Q: What does a learned potential, on a structure that the potential relaxed and DFT didn't give for BeNi₃S₄ in No. 25?
A: The volume of the MLFF-optimized structure without DFT optimization is 15.41 Å^3/atom, the energy of formation ΔEf from a machine-learned interatomic potential at the geometry optimized with that potential rather than DFT is -0.609 eV atom⁻¹ and the ML-potential decomposition energy (negative if stable, structure relaxed by the potential and not by DFT) is 71 meV atom⁻¹.

Task: estimate the a learned potential, on a structure that the potential relaxed and DFT didn't result for Na₃MgNbO₅ in No. 2.
Answer: volume of the MLFF-optimized structure without DFT optimization 11.28 Å^3/atom, energy of formation ΔEf from a machine-learned interatomic potential at the geometry optimized with that potential rather than DFT -2.547 eV atom⁻¹ and ML-potential decomposition energy (negative if stable, structure relaxed by the potential and not by DFT) 40 meV atom⁻¹

Task: estimate the a learned potential, on a structure that the potential relaxed and DFT didn't result for MnTaO₃F in No. 31.
Answer: volume of the MLFF-optimized structure without DFT optimization 12.08 Å^3/atom, energy of formation ΔEf from a machine-learned interatomic potential at the geometry optimized with that potential rather than DFT -2.907 eV atom⁻¹ and ML-potential decomposition energy (negative if stable, structure relaxed by the potential and not by DFT) 31 meV atom⁻¹

Q: What does a learned potential, on a structure that the potential relaxed and DFT didn't give for Sr3Fe6As8 in Cm?
A: The volume of the MLFF-optimized structure without DFT optimization is 20.61 Å^3/atom, the energy of formation ΔEf from a machine-learned interatomic potential at the geometry optimized with that potential rather than DFT is -0.438 eV atom⁻¹ and the ML-potential decomposition energy (negative if stable, structure relaxed by the potential and not by DFT) is 130 meV atom⁻¹.

Q: What does a learned potential, on a structure that the potential relaxed and DFT didn't give for K₂FeAuI₆ in No. 14?
A: The volume of the MLFF-optimized structure without DFT optimization is 36.22 Å^3/atom, the energy of formation ΔEf from a machine-learned interatomic potential at the geometry optimized with that potential rather than DFT is -0.740 eV atom⁻¹ and the ML-potential decomposition energy (negative if stable, structure relaxed by the potential and not by DFT) is 79 meV atom⁻¹.

Task: estimate the a learned potential, on a structure that the potential relaxed and DFT didn't result for NaLaAlF7 in P21.
Answer: volume of the MLFF-optimized structure without DFT optimization 12.74 Å^3/atom, energy of formation ΔEf from a machine-learned interatomic potential at the geometry optimized with that potential rather than DFT -3.956 eV atom⁻¹ and ML-potential decomposition energy (negative if stable, structure relaxed by the potential and not by DFT) 39 meV atom⁻¹

Task: estimate the a learned potential, on a structure that the potential relaxed and DFT didn't result for VCo₆Au in No. 38.
Answer: volume of the MLFF-optimized structure without DFT optimization 11.80 Å^3/atom, energy of formation ΔEf from a machine-learned interatomic potential at the geometry optimized with that potential rather than DFT 0.037 eV atom⁻¹ and ML-potential decomposition energy (negative if stable, structure relaxed by the potential and not by DFT) 100 meV atom⁻¹

Q: What does a learned potential, on a structure that the potential relaxed and DFT didn't give for K₃CoF₆ in No. 10?
A: The volume of the MLFF-optimized structure without DFT optimization is 16.09 Å^3/atom, the energy of formation ΔEf from a machine-learned interatomic potential at the geometry optimized with that potential rather than DFT is -2.679 eV atom⁻¹ and the ML-potential decomposition energy (negative if stable, structure relaxed by the potential and not by DFT) is 49 meV atom⁻¹.

Q: What does a learned potential, on a structure that the potential relaxed and DFT didn't give for Sr₇Mn₅Re₆O₃₂ in No. 146?
A: The volume of the MLFF-optimized structure without DFT optimization is 13.74 Å^3/atom, the energy of formation ΔEf from a machine-learned interatomic potential at the geometry optimized with that potential rather than DFT is -2.249 eV atom⁻¹ and the ML-potential decomposition energy (negative if stable, structure relaxed by the potential and not by DFT) is 53 meV atom⁻¹.

Task: estimate the a learned potential, on a structure that the potential relaxed and DFT didn't result for NaAlSnO₄ in No. 36.
Answer: volume of the MLFF-optimized structure without DFT optimization 10.45 Å^3/atom, energy of formation ΔEf from a machine-learned interatomic potential at the geometry optimized with that potential rather than DFT -2.397 eV atom⁻¹ and ML-potential decomposition energy (negative if stable, structure relaxed by the potential and not by DFT) 145 meV atom⁻¹

Q: What does a learned potential, on a structure that the potential relaxed and DFT didn't give for NiPd₂Au in No. 129?
A: The volume of the MLFF-optimized structure without DFT optimization is 14.34 Å^3/atom, the energy of formation ΔEf from a machine-learned interatomic potential at the geometry optimized with that potential rather than DFT is -0.004 eV atom⁻¹ and the ML-potential decomposition energy (negative if stable, structure relaxed by the potential and not by DFT) is 62 meV atom⁻¹.

Task: estimate the a learned potential, on a structure that the potential relaxed and DFT didn't result for KTi₂VO₆ in No. 193.
Answer: volume of the MLFF-optimized structure without DFT optimization 14.53 Å^3/atom, energy of formation ΔEf from a machine-learned interatomic potential at the geometry optimized with that potential rather than DFT -2.888 eV atom⁻¹ and ML-potential decomposition energy (negative if stable, structure relaxed by the potential and not by DFT) 64 meV atom⁻¹

Q: What does a learned potential, on a structure that the potential relaxed and DFT didn't give for LiOsGa₂ in No. 225?
A: The volume of the MLFF-optimized structure without DFT optimization is 13.75 Å^3/atom, the energy of formation ΔEf from a machine-learned interatomic potential at the geometry optimized with that potential rather than DFT is -0.187 eV atom⁻¹ and the ML-potential decomposition energy (negative if stable, structure relaxed by the potential and not by DFT) is 91 meV atom⁻¹.

Task: estimate the a learned potential, on a structure that the potential relaxed and DFT didn't result for Tl₄CoO₄ in No. 2.
Answer: volume of the MLFF-optimized structure without DFT optimization 18.25 Å^3/atom, energy of formation ΔEf from a machine-learned interatomic potential at the geometry optimized with that potential rather than DFT -0.699 eV atom⁻¹ and ML-potential decomposition energy (negative if stable, structure relaxed by the potential and not by DFT) 158 meV atom⁻¹

Task: estimate the a learned potential, on a structure that the potential relaxed and DFT didn't result for ZrNi₄B₂ in No. 136.
Answer: volume of the MLFF-optimized structure without DFT optimization 10.38 Å^3/atom, energy of formation ΔEf from a machine-learned interatomic potential at the geometry optimized with that potential rather than DFT -0.470 eV atom⁻¹ and ML-potential decomposition energy (negative if stable, structure relaxed by the potential and not by DFT) 70 meV atom⁻¹

Task: estimate the a learned potential, on a structure that the potential relaxed and DFT didn't result for SnS₄ in No. 2.
Answer: volume of the MLFF-optimized structure without DFT optimization 24.31 Å^3/atom, energy of formation ΔEf from a machine-learned interatomic potential at the geometry optimized with that potential rather than DFT -0.288 eV atom⁻¹ and ML-potential decomposition energy (negative if stable, structure relaxed by the potential and not by DFT) 25 meV atom⁻¹

Task: estimate the a learned potential, on a structure that the potential relaxed and DFT didn't result for BaRhN in No. 63.
Answer: volume of the MLFF-optimized structure without DFT optimization 22.33 Å^3/atom, energy of formation ΔEf from a machine-learned interatomic potential at the geometry optimized with that potential rather than DFT -0.319 eV atom⁻¹ and ML-potential decomposition energy (negative if stable, structure relaxed by the potential and not by DFT) 152 meV atom⁻¹

Task: estimate the a learned potential, on a structure that the potential relaxed and DFT didn't result for CoWO₅H₂ in No. 12.
Answer: volume of the MLFF-optimized structure without DFT optimization 11.01 Å^3/atom, energy of formation ΔEf from a machine-learned interatomic potential at the geometry optimized with that potential rather than DFT -1.658 eV atom⁻¹ and ML-potential decomposition energy (negative if stable, structure relaxed by the potential and not by DFT) 44 meV atom⁻¹

Q: What does a learned potential, on a structure that the potential relaxed and DFT didn't give for TbMnCrO6 in Cmcm?
A: The volume of the MLFF-optimized structure without DFT optimization is 10.83 Å^3/atom, the energy of formation ΔEf from a machine-learned interatomic potential at the geometry optimized with that potential rather than DFT is -2.335 eV atom⁻¹ and the ML-potential decomposition energy (negative if stable, structure relaxed by the potential and not by DFT) is 124 meV atom⁻¹.

Q: What does a learned potential, on a structure that the potential relaxed and DFT didn't give for KCuMn₂Cl₆ in No. 155?
A: The volume of the MLFF-optimized structure without DFT optimization is 22.58 Å^3/atom, the energy of formation ΔEf from a machine-learned interatomic potential at the geometry optimized with that potential rather than DFT is -1.556 eV atom⁻¹ and the ML-potential decomposition energy (negative if stable, structure relaxed by the potential and not by DFT) is 73 meV atom⁻¹.

Q: What does a learned potential, on a structure that the potential relaxed and DFT didn't give for BiNiReO₆ in No. 2?
A: The volume of the MLFF-optimized structure without DFT optimization is 14.94 Å^3/atom, the energy of formation ΔEf from a machine-learned interatomic potential at the geometry optimized with that potential rather than DFT is -1.377 eV atom⁻¹ and the ML-potential decomposition energy (negative if stable, structure relaxed by the potential and not by DFT) is 65 meV atom⁻¹.

Task: estimate the a learned potential, on a structure that the potential relaxed and DFT didn't result for Li₄SbO₅ in No. 2.
Answer: volume of the MLFF-optimized structure without DFT optimization 9.28 Å^3/atom, energy of formation ΔEf from a machine-learned interatomic potential at the geometry optimized with that potential rather than DFT -1.968 eV atom⁻¹ and ML-potential decomposition energy (negative if stable, structure relaxed by the potential and not by DFT) 63 meV atom⁻¹

Task: estimate the a learned potential, on a structure that the potential relaxed and DFT didn't result for CsKFePO₅ in No. 11.
Answer: volume of the MLFF-optimized structure without DFT optimization 18.74 Å^3/atom, energy of formation ΔEf from a machine-learned interatomic potential at the geometry optimized with that potential rather than DFT -2.296 eV atom⁻¹ and ML-potential decomposition energy (negative if stable, structure relaxed by the potential and not by DFT) 27 meV atom⁻¹

Task: estimate the a learned potential, on a structure that the potential relaxed and DFT didn't result for Sm₃Fe₃WO₁₂ in No. 1.
Answer: volume of the MLFF-optimized structure without DFT optimization 12.03 Å^3/atom, energy of formation ΔEf from a machine-learned interatomic potential at the geometry optimized with that potential rather than DFT -2.674 eV atom⁻¹ and ML-potential decomposition energy (negative if stable, structure relaxed by the potential and not by DFT) 79 meV atom⁻¹